At the r²SCAN+rVV10 level, TiIrCoAl (No. 216) (at 8 GPa) shows a cell volume per atom of 12.9 Å³ per atom.
At the GGA-PBEsol level, Na2YBiTe4 (No. 10) (+2% biaxial strain in the (100) plane) shows a cell volume per atom of 32.1 Å³ per atom.